Calculated properties

Q: What does r2SCAN meta-GGA give for Hf₂Li₄O₅ [P1]?
A: The ρ_calc is 6.35 g/cm³ and the cohesive energy (E_coh) is 5.65 eV/atom.